{"formula": "Pt2Ta3ZrGe4", "sg": "Cm", "xc": "DFT (PBEsol)", "remark": "doubtful: the cell and its end members may not have kept one structure", "mixing energy relative to Zr2PtGe2 and Ta2PtGe2 in the C2/m structure [meV/atom]": 11.57}